First-principles data

r2SCAN meta-GGA run on Sr3Ga2Ge4 (space group C2/m) finished: average Bader charge of Sr = 1.35 e, average Bader charge of Ga = 0.02 e, average Bader charge of Ge = -1.03 e
r²SCAN+rVV10 run on SrGaSb (space group Pnma) finished: average Bader charge of Sr = 1.40 e, average Bader charge of Ga = -0.03 e, average Bader charge of Sb = -1.37 e
r2SCAN meta-GGA run on ThSi2-type YSi2 (space group I41/amd) finished: average Bader charge of Y = 1.63 e, average Bader charge of Si = -0.81 e
r²SCAN+U run on NiTiMoO6 (space group P42nm) finished: average Bader charge of Ni = 1.41 e, average Bader charge of Ti = 2.42 e, average Bader charge of Mo = 2.96 e, average Bader charge of O = -1.13 e